β-Si<sub>3</sub>N<sub>4</sub> (0001) facet functionalized with NH<sub>2</sub> at 6.0/nm² and NH at 6.0/nm², N atom (in C6H23HfN6Ti; bonded to 2 C and Ti; one of 3 alike) of the adsorbed product of the step Hf-N-H* + Ti(NMe2)4 → Hf-N-Ti(NMe2)3* + HNMe2 (earlier: HfCl4 binds at N-H and loses Cl as HCl, then NH3 replaces the grafted group's Cl with NH2, releasing HCl (three times)), coverage 0.67 per nm² by r2SCAN on r2SCAN+rVV10 geometries (remark: the product may have lower forms) -> Bader charge of N (ground state) -1.25 e, Bader charge of N (with the core hole, counting its charge) -1.19 e, adsorbate's gain of Bader electrons with the core hole (which overstates the charge transfer) 0.14, range of the initial-state N 1s shifts over the like atoms (highest less lowest) 0.26 eV
F-covered Si(100)-p(2×1) with all dimers doubly occupied (one F per dimer Si), N atom (bonded to H and 2 C, and to Si of the surface) of intact adsorbed HNMe2, coverage 0.85 per nm² by r2SCAN on r2SCAN+rVV10 geometries -> Bader charge of N (ground state) -1.27 e, Bader charge of N (with the core hole, counting its charge) -1.26 e, adsorbate's gain of Bader electrons with the core hole (which overstates the charge transfer) 0.22
bare TiN(100), N atom (bonded to 2 H and C, and to Ti of the surface) of intact adsorbed BuNH2, coverage 0.86 per nm² by r2SCAN on r2SCAN+rVV10 geometries -> Bader charge of N (ground state) -1.26 e
zinc oxide (ZnO), complex of a vacancy on the oxygen sublattice and a nitrogen-on-oxygen substitution (V<sub>O</sub>–N<sub>O</sub>), charge -1, atom: N with 4 Zn at 1.91 to 1.93 Å, part of the defect by r2SCAN -> Bader charge of N (ground state) -1.47 e
disilicon dinitride oxide (Si<sub>2</sub>N<sub>2</sub>O) in Cmc2<sub>1</sub>, complex of a hydrogen interstitial defect and a nitrogen-on-oxygen antisite (H<sub>i</sub>–N<sub>O</sub>), charge 0 by r2SCAN -> Bader charge of N (one atom 0.5 Å from the defect's centre) -1.99 e, Bader charge of Si (mean over 2 atoms 1.9 Å from the defect's centre) 3.09 e, Bader charge of N (mean over 2 atoms 2.6 Å from the defect's centre) -2.31 e, Bader charge of N (mean over 2 atoms 3.1 Å from the defect's centre) -2.31 e, Bader charge of N (mean over 2 atoms 3.2 Å from the defect's centre) -2.31 e, Bader charge of O (one atom 3.3 Å from the defect's centre) -1.64 e
(-111)-oriented monoclinic ZrO<sub>2</sub> after surface hydroxylation (4.5 × 10¹⁴ OH/cm² in bridging sites), N atom (in C11H24HfN3; bonded to 2 C and Hf; N-C 1.43 to 1.44 Å, N-Hf 2.10 Å) of reacted HfCp(NMe2)3 (turned into C11H24HfN3 (with H from the slab, on O)), coverage 0.75 per nm² by r2SCAN on r2SCAN+rVV10 geometries (remark: other products may be lower) -> Bader charge of N (ground state) -1.28 e, Bader charge of N (with the core hole, counting its charge) -1.20 e, adsorbate's gain of Bader electrons with the core hole (which overstates the charge transfer) 0.11
aluminum nitride (AlN), iridium-on-aluminum substitution (Ir<sub>Al</sub>), charge +2, atom: N with 1 Ir at 1.93 Å and 3 Al at 1.95 Å, 1.9 Å from the defect by r2SCAN -> Bader charge of N (ground state) -1.76 e, change in the Bader charge of N (from the perfect crystal) 0.64 e
am-SiO<sub>2</sub> with a surface OH concentration of 4.1 per nm², N atom (in a molecule with no bond to the surface; bonded to 2 C and Si; accepting an H bond from O) of intact adsorbed SiMe3(NMe2), coverage 0.69 per nm² by r2SCAN on r2SCAN+rVV10 geometries (remark: one small patch, and a learned potential made the glass; the surface is metastable, as it has a lower form) -> Bader charge of N (ground state) -1.46 e, Bader charge of N (with the core hole, counting its charge) -1.31 e, adsorbate's gain of Bader electrons with the core hole (which overstates the charge transfer) 0.12
clean Al(111), N atom (bonded to 2 C and Hf; one of 2 alike) of intact adsorbed Hf(NMe2)4, coverage 0.91 per nm² by r2SCAN on r2SCAN+rVV10 geometries -> Bader charge of N (ground state) -1.28 e
gaseous ethyldimethylamine (NEtMe2), N atom (bonded to 3 C), isolated molecule by r2SCAN on r2SCAN+rVV10 geometries -> Bader charge of N (ground state) -1.11 e, Bader charge of N (with the core hole, counting its charge) -1.13 e
h-boron nitride in P6<sub>3</sub>/mmc, complex of a vacancy on the boron sublattice and an oxygen-on-nitrogen substitution (V<sub>B</sub>–O<sub>N</sub>), at the measured lattice, charge -2 by r2SCAN -> Bader charge of N (one atom 3.0 Å from the defect's centre) -2.20 e, Bader charge of N (mean over 3 atoms 3.1 Å from the defect's centre) -2.22 e, Bader charge of B (mean over 3 atoms 3.2 Å from the defect's centre) 2.23 e, Bader charge of B (one atom 3.6 Å from the defect's centre) 2.21 e, Bader charge of N (one atom 3.6 Å from the defect's centre) -2.21 e, Bader charge of N (mean over 2 atoms 4.0 Å from the defect's centre) -2.20 e
clean (001) face of TiSi<sub>2</sub> in the C54 structure, N atom (bonded to 2 C and Hf; one of 2 alike) of intact adsorbed Hf(NMe2)4, coverage 0.64 per nm² by r2SCAN on r2SCAN+rVV10 geometries (remark: the thin slab distorts; the surface is metastable, as it has a lower form) -> Bader charge of N (ground state) -1.26 e, Bader charge of N (with the core hole, counting its charge) -1.18 e, adsorbate's gain of Bader electrons with the core hole (which overstates the charge transfer) 0.57
4H-silicon carbide in P6<sub>3</sub>mc, complex of a nitrogen-on-carbon substitution and a chlorine-on-carbon substitution (N<sub>C</sub>–Cl<sub>C</sub>), 4H polytype, charge +2, on the C site with 4 Si at 1.88 to 1.90 Å, atom: N with 3 Si at 1.75 to 1.78 Å, part of the defect by r2SCAN -> Bader charge of N (ground state) -2.25 e
(001)-oriented monoclinic HfO<sub>2</sub> after surface hydroxylation (7.6 × 10¹⁴ OH/cm² in bridging sites), N atom (in C8H25HfN4; bonded to 2 C and Hf, and to Hf of the surface) of reacted Hf(NMe2)4 (turned into C8H25HfN4 (with H from the slab, on Hf and O)), coverage 0.95 per nm² by r2SCAN on r2SCAN+rVV10 geometries (remark: other products may be lower) -> Bader charge of N (ground state) -1.31 e, Bader charge of N (with the core hole, counting its charge) -1.21 e, adsorbate's gain of Bader electrons with the core hole (which overstates the charge transfer) 0.19
am-Al<sub>2</sub>O<sub>3</sub> with a surface OH concentration of 7.2 per nm², N atom (bonded to 2 C, and to Al of the surface) of intact adsorbed imidazole, coverage 0.90 per nm² by r2SCAN on r2SCAN+rVV10 geometries (remark: one small patch, and a learned potential made the glass; the surface is metastable, as it has a lower form) -> Bader charge of N (ground state) -1.42 e, Bader charge of N (with the core hole, counting its charge) -1.24 e, adsorbate's gain of Bader electrons with the core hole (which overstates the charge transfer) 0.10
gallium nitride (GaN), complex of a fluorine interstitial defect and an arsenic-on-nitrogen substitution (F<sub>i</sub>–As<sub>N</sub>), charge -1 by r2SCAN -> Bader charge of N (mean over 3 atoms 3.8 Å from the defect's centre) -1.59 e, Bader charge of Ga (one atom 4.4 Å from the defect's centre) 1.62 e
W in Im-3m, N migration by the interstitial mechanism, at the highest saddle for diffusion in three dimensions, N next to 4 W by r2SCAN -> Bader charge of N -1.49 e, Bader volume of N 8.3 Å³
bare NiAl(110), N atom (bonded to N and O, and to Ni of the surface) of intact adsorbed N2O, coverage 1.08 per nm² by r2SCAN on r2SCAN+rVV10 geometries (remark: at best metastable, as a reacted form is lower) -> Bader charge of N (ground state) 0.08 e, Bader charge of N (with the core hole, counting its charge) -0.30 e, adsorbate's gain of Bader electrons with the core hole (which overstates the charge transfer) 0.94
TiN(111)–orthorhombic Hf<sub>0.5</sub>Zr<sub>0.5</sub>O<sub>2</sub>–TiN(111) sandwich structure with its oxygen content raised by 5.6 atoms/nm², N atom (bonded to 6 Ti at 2.14 to 2.19 Å; 3.5 Å into the electrode from the electrode's outer plane that the polarization points towards) in a stack by r2SCAN (remark: one small model of the interface; the oxide has a head-to-head domain wall) -> Bader charge of N (ground state) -1.81 e
Mo(110), with half a layer of O in threefold hollows (2×1), N atom (in C3H3N2; bonded to 2 C, and to 2 Mo of the surface) of reacted imidazole (split into C3H3N2 (on Mo) and H (on Mo)), coverage 0.89 per nm² by r2SCAN on r2SCAN+rVV10 geometries (remark: other products may be lower) -> Bader charge of N (ground state) -1.37 e, Bader charge of N (with the core hole, counting its charge) -1.24 e, adsorbate's gain of Bader electrons with the core hole (which overstates the charge transfer) 0.67
germanium (Ge), complex of an oxygen interstitial defect and a nitrogen substitutional (O<sub>i</sub>–N<sub>Ge</sub>), at the measured lattice, charge -1, atom: N with 3 Ge at 1.90 to 1.95 Å, part of the defect by r2SCAN -> Bader charge of N (ground state) -1.41 e
am-InGaZnO<sub>4</sub> with a surface OH concentration of 6.9 per nm², N atom (in C2H7InNO; bonded to 2 C and In, and to Ga of the surface) of the adsorbed product of the step O-In(NMe2)2* + H2O → O-In(NMe2)(OH)* + HNMe2 (earlier: In(NMe2)3 monomer binds at O-H and loses NMe2 as HNMe2), coverage 0.86 per nm² by r2SCAN on r2SCAN+rVV10 geometries (remark: one small patch, and a learned potential made the glass; the surface is metastable, as it has a lower form; the product may have lower forms) -> Bader charge of N (ground state) -1.26 e, Bader charge of N (with the core hole, counting its charge) -1.20 e, adsorbate's gain of Bader electrons with the core hole (which overstates the charge transfer) 0.31
Si<sub>0.5</sub>Ge<sub>0.5</sub>(100) slab with one Si-bound OH and one Ge-bound H per dimer, alternating between the two sides of the row, N atom (in C6H18HfN3; bonded to 2 C and Hf; one of 3 alike) of the adsorbed product of the step O-H* + Hf(NMe2)4 → O-Hf(NMe2)3* + HNMe2, coverage 0.82 per nm² by r2SCAN on r2SCAN+rVV10 geometries (remark: one random arrangement of the alloy; the product may have lower forms) -> Bader charge of N (ground state) -1.32 e, Bader charge of N (with the core hole, counting its charge) -1.20 e, adsorbate's gain of Bader electrons with the core hole (which overstates the charge transfer) 0.11, range of the initial-state N 1s shifts over the like atoms (highest less lowest) 0.07 eV
bare cubic TaN(100), distorted, N atom (in H4NSi2; bonded to 2 Si, and to Ta of the surface) of reacted trisilylamine (split into SiH2 (on N and Ta), 3 × H (on Ta) and H4NSi2 (on N and Ta)), coverage 0.65 per nm² by r2SCAN on r2SCAN+rVV10 geometries (remark: the thin slab distorts; the surface is metastable, as it has a lower form; other products may be lower) -> Bader charge of N (ground state) -2.13 e, Bader charge of N (with the core hole, counting its charge) -1.65 e, adsorbate's gain of Bader electrons with the core hole (which overstates the charge transfer) 0.54
bare Rh(111), N atom (bonded to 2 C and Zr) of intact adsorbed Zr(NMe2)4, coverage 1.01 per nm² by r2SCAN on r2SCAN+rVV10 geometries -> Bader charge of N (ground state) -1.28 e
gaseous pentakis(dimethylamido)niobium (Nb(NMe2)5), N atom (bonded to 2 C and Nb; N-C 1.45 Å, N-Nb 1.99 Å), isolated molecule by r2SCAN on r2SCAN+rVV10 geometries -> Bader charge of N (ground state) -1.27 e, Bader charge of N (with the core hole, counting its charge) -1.19 e